Computed values

Task: estimate the r2SCAN with HSE06 band edges result for interstitial germanium (Geᵢ) in barium tetragermanate (P321, no. 150).
Answer: photoluminescence peak energy for radiative recombination of a valence-band hole with the defect in charge state +3 0.83 eV

Task: estimate the r2SCAN with HSE06 band edges result for fluorine on the oxygen site (F_O) in BaN₈OSi₆ (Imm2, no. 44) (remark: further charges may be stable).
Answer: photoluminescence peak energy for radiative recombination of a valence-band hole with the defect in charge state -1 0.91 eV

Q: What does r2SCAN with HSE06 band edges give for interstitial Hg in HgCdO2 (R-3m) (remark: further charges may be stable)?
A: The photoluminescence peak energy for radiative recombination of a valence-band hole with the defect in charge state 0 is 0.99 eV.

Q: What does r2SCAN with HSE06 band edges give for interstitial oxygen (Oᵢ) in wolframite-type scandium niobate (P2/c, no. 13)?
A: The photoluminescence peak energy for radiative recombination of a valence-band hole with the defect in charge state -1 is 0.98 eV.